crystal & symmetry & system & method & remark & calculated band gap [eV] \\
\hline
TbTlSe2 & R-3m & - & HISS & doubtful & 1.92 \\
PdPtAuCu2 & Cm & - & vdW-DF3-opt1 & - & 0.00 \\
CuAlSeTe & I212121 & - & SCAN+rVV10 & - & 1.11 \\
NbOsSb & F-43m & - & TPSSh & - & 0.81 \\
NaLiAl2Te4 & I-4 & - & DFT (LDA) & - & 2.33 \\
Pd3Cd & Pm-3m & - & DFT (r2SCAN) & - & 0.00 \\
Y2CoPtC & P4/mmm & - & rSCAN & - & 0.00 \\
Hf4Ta4SiGe3 & Amm2 & - & hybrid DFT (HSE06) & - & 0.00 \\
Y6NbS12 & R-3 & - & hybrid DFT (HSE06) & - & 0.00 \\
Mg2La2Pd & I4/mmm & on the lattice of Mg2Sc2Pd & WC & - & 0.00 \\
GeSiC2 & P-6m2 & at 6 GPa & r2SCANh & - & 1.85 \\
Ta4MoPd & P4/mmm & - & hybrid DFT (HSE06) & - & 0.00 \\